DFT results

PBEsol run on zinc-blende SiC, interstitial Fe diffusion, path: the lowest for long-range travel, charge +2 (remark: a change of spin could lower the barrier; not checked against measurements) finished: migration barrier = 3.06 eV, migration volume (positive if pressure raises the barrier) = 7.8 Å³, slope of the migration barrier with tensile biaxial strain in the (001) plane (minimum over orientations) = -149 meV/%, slope of the migration barrier with tensile biaxial strain in the (001) plane (maximum over orientations) = -123 meV/%, slope of the migration barrier with tensile strain under uniaxial stress along [110] (minimum over orientations) = -161 meV/%, slope of the migration barrier with tensile strain under uniaxial stress along [110] (maximum over orientations) = 6 meV/%
PBEsol on r2SCAN geometries run on orthorhombic Ni2Si [No. 62], K diffusing by the vacancy mechanism, on Ni's site, paired with a vacancy of Ni, axes b < a < c (remark: not checked against measurements; an upper bound; activation energies built on it missed their lab check) finished: migration barrier (along [010]) = 1.85 eV, upper bound on the migration barrier (in all three dimensions) = 1.92 eV, top of the highest hop in which the guest moves (above the lowest guest-vacancy pair) = 1.92 eV